Calculated properties

* Ba2H6CoO6 (space group No. 14), neutral point defect V_H (site 1 of 3), 30-atom supercell: DFT (PBE) mean radial displacement of the defect's first coordination shell (positive outward) 0.303 angstrom, displacement d_max of the most displaced host atom 0.385 angstrom
* CdZnSSe (space group No. 25), neutral point defect V_S, 32-atom supercell: DFT (PBE) mean radial displacement of the defect's first coordination shell (positive outward) -0.074 angstrom, displacement d_max of the most displaced host atom 0.694 angstrom